SrFe2As2 (I4/mmm) by r²SCAN → density 5.80 g/cm³, cohesive energy 4.02 eV/atom, states at Fermi level 0.083 per eV per atom; vs experiment: density 6.098 g/cm³ (ThCr2Si2 type, single crystal, 250 K, single-crystal x-ray diffraction)
CoAlO3 (R3c), no spin by r²SCAN+U → density 5.22 g/cm³
Bi<sub>3</sub>Sr<sub>4</sub> (I-43d) by GGA-PBE → density 6.09 g/cm³, energy above competing phases -7 meV/atom, cohesive energy 2.90 eV/atom, states at Fermi level 0.85 per eV per atom
BiBO<sub>3</sub> (R3m) by r²SCAN → density 7.20 g/cm³, energy above competing phases 44 meV/atom, cohesive energy 5.31 eV/atom
ZrGeSi (Fdd2), no spin by r²SCAN → density 6.13 g/cm³, cohesive energy 5.26 eV/atom, states at Fermi level 0.321 per eV per atom
Ta<sub>4</sub>HfC<sub>5</sub> (C2/m) by r²SCAN → density 14.09 g/cm³, energy above competing phases 0 meV/atom, cohesive energy 8.41 eV/atom, states at Fermi level 0.25 per eV per atom
CuF<sub>4</sub> (Cmce) by r²SCAN → density 3.93 g/cm³, cohesive energy 2.63 eV/atom, states at Fermi level 0.514 per eV per atom
Ba3Ag2AuBi3 (P63/mmc) by r²SCAN → density 8.03 g/cm³, energy above competing phases 1 meV/atom, cohesive energy 3.30 eV/atom, states at Fermi level 0.03 per eV per atom
Ta<sub>2</sub>O<sub>3</sub>Cl<sub>4</sub> (C2/m) by r²SCAN+D4 → density 4.74 g/cm³
As<sub>2</sub>TeSe (P2<sub>1</sub>/m) by vdW-DF-cx → density 6.01 g/cm³, states at Fermi level 0.274 per eV per atom
Ir<sub>7</sub>Gd<sub>3</sub>B<sub>2</sub> (R-3m) by r²SCAN → density 16.06 g/cm³, energy above competing phases 31 meV/atom, cohesive energy 6.96 eV/atom, states at Fermi level 0.81 per eV per atom
ThMn<sub>4</sub>Cu<sub>3</sub>O<sub>12</sub> (Im-3) by r²SCAN+U → density 6.94 g/cm³, energy above competing phases -7 meV/atom, states at Fermi level 0.20 per eV per atom
Sc2Os3Si (P63/mmc) by r²SCAN → density 11.89 g/cm³, energy above competing phases 106 meV/atom, cohesive energy 6.73 eV/atom, states at Fermi level 0.74 per eV per atom
Co<sub>3</sub>FeB (Cmcm) by GGA-PBE → density 8.18 g/cm³, energy above competing phases 65 meV/atom, cohesive energy 5.37 eV/atom, states at Fermi level 0.96 per eV per atom
FeLiAs<sub>2</sub>O<sub>7</sub> (C2) by r²SCAN+U → density 4.19 g/cm³, energy above competing phases -17 meV/atom
SnCl<sub>2</sub> (P2<sub>1</sub>/c) by r²SCAN+rVV10 → density 3.50 g/cm³, energy above competing phases 22 meV/atom; vs experiment: SnCl2 (orthorhombic, Pnma): density 3.9 g/cm³
Ta2NiC (P4/nmm) by r²SCAN → density 13.94 g/cm³, cohesive energy 7.50 eV/atom, states at Fermi level 0.49 per eV per atom
SmAg4In2 (I4/mmm) by r²SCAN → density 9.31 g/cm³, energy above competing phases 58 meV/atom, states at Fermi level 0.34 per eV per atom
TaS<sub>2</sub> (R-3m) by r²SCAN+D3 → density 6.97 g/cm³, states at Fermi level 0.52 per eV per atom; vs experiment: TaS2 (hexagonal): density 6.86 g/cm³ (298 K)
TiFeCo4Si2 (R-3m) by r²SCAN → density 7.25 g/cm³, cohesive energy 5.23 eV/atom, states at Fermi level 0.209 per eV per atom
Fe<sub>5</sub>Li<sub>3</sub>O<sub>9</sub> (P2<sub>1</sub>) by r²SCAN → density 3.67 g/cm³, energy above competing phases 52 meV/atom, cohesive energy 4.97 eV/atom
WCdMg<sub>2</sub>O<sub>6</sub> (R3) by r²SCAN → density 6.45 g/cm³, energy above competing phases 27 meV/atom, cohesive energy 5.36 eV/atom
Mo<sub>2</sub>Ta<sub>2</sub>O<sub>11</sub> (R-3m) by r²SCAN → density 5.13 g/cm³, energy above competing phases -4 meV/atom, cohesive energy 6.45 eV/atom
Ga<sub>3</sub>Ir<sub>2</sub>Y (Cmmm) by r²SCAN → density 11.06 g/cm³, cohesive energy 5.13 eV/atom, states at Fermi level 0.40 per eV per atom